Computed values

r2SCAN predicts that ordered Sn0.5Si0.5O2 [Cmmm, orthorhombic] (uniaxially strained by -0.5% along [100]) has an energy relative to the unstrained cell of 0.394 meV/atom and a uniaxial stress, positive in tension of -2.213 GPa. PBEsol gives Al3NPAs [P3m1] (-0.8% biaxial strain in the (0001) plane) an energy relative to the unstrained cell of 1.162 meV/atom and a mean in-plane stress, positive in tension of -1.266 GPa. MACE-MPA-0 (machine-learned potential) predicts that BaSrRu2O6 [Imm2] (-1.6% biaxial strain in the (001) plane) has an energy relative to the unstrained cell of 5.081 meV/atom and a mean in-plane stress, positive in tension of -3.982 GPa. MACE-MPA-0+D3(BJ) (machine-learned potential) gives Ge2HfO8Si [Cmmm, orthorhombic] (under uniaxial strain of +3.6% in the [010] direction, other dimensions fixed) an energy relative to the unstrained cell of 17.96 meV/atom and a uniaxial stress, positive in tension of 15.27 GPa. revPBE gives tetragonal zirconia (uniaxially strained by +2% along [100]) an energy relative to the unstrained cell of 2.788 meV/atom and a uniaxial stress, positive in tension of 3.697 GPa. PBEsol predicts that ordered Hf0.5Zr0.5O2 [P-4m2, tetragonal] (uniaxially strained by -3% along [001]) has an energy relative to the unstrained cell of 11.05 meV/atom and a uniaxial stress, positive in tension of -10.84 GPa. SevenNet-l3i5 (machine-learned potential) predicts that Mg5O6Zn [C2/m, monoclinic] (+1.5% biaxial strain parallel to (010)) has an energy relative to the unstrained cell of 4.238 meV/atom and a mean in-plane stress, positive in tension of 4.591 GPa. rigid-ion Morse (force field) gives Li8SiO6 [P63cm] (+1.5% shear strain between [11-20] and [1-100]) an energy relative to the unstrained cell of 0.263 meV/atom and a shear stress of 0.607 GPa. PET-MAD-S 1.6 (machine-learned potential) predicts that cubic diamond (carbon) (+0.5% biaxial strain parallel to (001)) has an energy relative to the unstrained cell of 0.871 meV/atom and a mean in-plane stress, positive in tension of 5.145 GPa. PBEsol predicts that O7Sc2SiTi [Cm, monoclinic] (under uniaxial strain of +1% in the [100] direction, other dimensions fixed) has an energy relative to the unstrained cell of 0.908 meV/atom and a uniaxial stress, positive in tension of 2.800 GPa. PET-OMat-S+D3(BJ) (machine-learned potential) predicts that GeSi2N4 [P21/m] (+1.6% uniaxial strain along [010], other dimensions held) has an energy relative to the unstrained cell of 4.102 meV/atom and a uniaxial stress, positive in tension of 7.301 GPa. LDA predicts that WMoS2Se2 [P3m1] (-4.5% biaxial strain in the (0001) plane, other dimensions held) has an energy relative to the unstrained cell of 72.13 meV/atom and a mean in-plane stress, positive in tension of -15.67 GPa. PET-OMat-S+D3(BJ) (machine-learned potential) gives thortveitite (Sc2Si2O7) [C2/m] (+2% biaxial strain in the (001) plane, other dimensions held) an energy relative to the unstrained cell of 10.04 meV/atom and a mean in-plane stress, positive in tension of 6.615 GPa. PET-OMAD-S (machine-learned potential) gives In5Cl9 [R-3c] (+2.4% biaxial strain in the (0001) plane) an energy relative to the unstrained cell of 3.038 meV/atom and a mean in-plane stress, positive in tension of 0.712 GPa. r2SCAN gives kesterite-type Cu2GeTe4Zn (-1.6% biaxial strain parallel to (001)) an energy relative to the unstrained cell of 3.381 meV/atom and a mean in-plane stress, positive in tension of -1.259 GPa. Stillinger-Weber (force field) gives ordered HgS0.5Se0.5 [P-4m2, tetragonal] (+1% biaxial strain parallel to (001)) an energy relative to the unstrained cell of 1.167 meV/atom and a mean in-plane stress, positive in tension of 0.690 GPa. CHGNet 0.3.0 (machine-learned potential) predicts that hcp cadmium [P63/mmc, hexagonal] (-4.5% biaxial strain parallel to (10-10)) has an energy relative to the unstrained cell of 3.753 meV/atom and a mean in-plane stress, positive in tension of -0.714 GPa. PET-OMAD-S (machine-learned potential) predicts that C6Nb3Ta2V [C2/m, monoclinic] (+2.25% biaxial strain parallel to (100)) has an energy relative to the unstrained cell of 20.02 meV/atom and a mean in-plane stress, positive in tension of 12.85 GPa. PBEsol gives CGe3Sn4 [P-43m, cubic] (uniaxially strained by -1.2% along [111]) an energy relative to the unstrained cell of 1.198 meV/atom and a uniaxial stress, positive in tension of -1.177 GPa. Stillinger-Weber (force field) gives ordered Cd0.5Hg0.5S0.5Se0.5 [R3m, rhombohedral] (-3% biaxial strain parallel to (0001)) an energy relative to the unstrained cell of 17.87 meV/atom and a mean in-plane stress, positive in tension of -3.721 GPa. MACE-MPA-0 (machine-learned potential) gives Cl4Li2Mn [Fmmm, orthorhombic] (-1.5% biaxial strain parallel to (001)) an energy relative to the unstrained cell of 1.915 meV/atom and a mean in-plane stress, positive in tension of -1.026 GPa. PET-OMat-S (machine-learned potential) gives an atomically thin sheet of cobalt dioxide (uniaxial ΔL/L0 = +0.8% along the in-plane direction orthogonal to a shortest lattice vector) an energy relative to the unstrained cell of 0.631 meV/atom and a uniaxial stress, positive in tension of 1.034 N/m. MACE-MPA-0 (machine-learned potential) gives hcp copper [P63/mmc, hexagonal] (uniaxially strained by +1% along [11-20]) an energy relative to the unstrained cell of 0.440 meV/atom and a uniaxial stress, positive in tension of 1.141 GPa. PBE predicts that Pt2Ru2GeSi3 [Pm] (+1.5% biaxial strain in the (001) plane) has an energy relative to the unstrained cell of 5.832 meV/atom and a mean in-plane stress, positive in tension of 4.195 GPa.